Formula	Symmetry	Case	Functional	Remark	Surface energy [J/m²]
Li₂AgF₆(100) slab	P4₂/mnm, #136	9.5 Å thick film	SevenNet-0 (machine-learned potential)	-	0.26
PbCdSSe(112̄0) slab	P3m1, #156	4.1 Å thick film	rVV10	doubtful: it includes the strain energy of another functional's geometry	0.45
Al3BiAsSb	P3m1	(11-20) surface, 8.6 Å film	DFT-LDA	doubtful: it includes the strain energy of another functional's geometry	0.60
AlH₃(112̄0) slab	R3̄c, #167	9.0 Å thick film	AM05	doubtful: it includes the strain energy of another functional's geometry	0.57
InAlN₂(112̄0) slab	P3m1, #156	10.0 Å thick film	MACE-MPA-0 (machine-learned potential)	-	1.27
CuPt-ordered InGaAs₂(112̄0) slab	-	4.2 Å thick film	DFT-LDA	doubtful: it includes the strain energy of another functional's geometry	0.56
La₃YO₆(112̄0) slab	P3m1, #156	5.8 Å thick film	DFT (PBEsol)	-	1.17
ZnSiN₂(112̄0) slab	P3m1, #156	6.1 Å thick film	DFT (PBEsol)	-	1.22
Hf3C2N	Immm	(001) surface, 19.4 Å film	PET-OMAD-S (machine-learned potential)	-	4.09
Ta5As4	I4/m	(110) surface, 13.8 Å film	PET-OMat-S (machine-learned potential)	-	0.87
MnP-type PdSi	Pnma	(001) surface, 9.3 Å film	DFT (PBE)	-	1.51
Cs2NaBr3	P-3m1	(11-20) surface, 7.1 Å film	DFT (PBE)	doubtful: it includes the strain energy of another functional's geometry	0.13
HfVN₂(112̄0) slab	P6̄m2, #187	8.8 Å thick film	MACE-MPA-0 (machine-learned potential)	-	1.79
LaNi₂Si(112̄0) slab	R3̄m, #166	8.0 Å thick film	MACE-MPA-0 (machine-learned potential)	-	1.29
LuAuGe(112̄0) slab	P6₃mc, #186	6.7 Å thick film	DFT (PBE)	-	1.22
RuNi(101̄0) slab	R3̄m, #166	3.7 Å thick film	r2SCAN meta-GGA	doubtful: it includes the strain energy of another functional's geometry	2.79
In₂AuSb₃(010) slab	Imm2, #44	14.0 Å thick film	PET-OMAD-S (machine-learned potential)	-	0.35
CoPtNi(010) slab	Imm2, #44	3.6 Å thick film	EAM (force field)	-	2.55
Hf₂ZrWC₄(010) slab	C2/m, #12	8.0 Å thick film	PET-MAD-S 1.6 (machine-learned potential)	-	3.34
rock-salt TlBr(110) slab	-	9.3 Å thick film	PW91	doubtful: it includes the strain energy of another functional's geometry	0.11
TiSi(010) slab	Cmmm, #65	6.1 Å thick film	DFT-LDA	-	1.43
Al₃BP₄(010) slab	Cm, #8	9.3 Å thick film	PBE+D3(BJ)	doubtful: it includes the strain energy of another functional's geometry	0.95
CaSc₂ZrO₆(010) slab	P2₁/c, #14	5.1 Å thick film	rigid-ion Morse (force field)	-	1.22
Al₄N₃P(112̄0) slab	P3m1, #156	6.5 Å thick film	r2SCAN meta-GGA	-	1.06
Ge₃Si₂C(100) slab	Imm2, #44	3.6 Å thick film	r2SCAN meta-GGA	-	0.90
CaAl2Ge2	P-3m1	(10-11) surface, 9.7 Å film	DFT (PBEsol)	doubtful: it includes the strain energy of another functional's geometry	0.99
TiNbO₄(100) slab	P4̄2₁m, #113	9.5 Å thick film	r2SCAN meta-GGA	doubtful: it includes the strain energy of another functional's geometry	0.92
Sn₂CGe(112̄0) slab	R3m, #160	5.8 Å thick film	PET-MAD-S 1.6 (machine-learned potential)	-	0.56
InAl₃N₄(112̄0) slab	P3m1, #156	8.0 Å thick film	DFT (PBE)	doubtful: it includes the strain energy of another functional's geometry	1.61
IrNiSi₂(010) slab	Pmc2₁, #26	17.9 Å thick film	MACE-MPA-0 (machine-learned potential)	-	2.41
Cd₅S₃Se₂(100) slab	I4̄m2, #119	6.3 Å thick film	DFT (PBEsol)	-	0.42
Pb₂SnSeTe₂(100) slab	Imm2, #44	6.7 Å thick film	PET-OMat-S (machine-learned potential)	-	0.42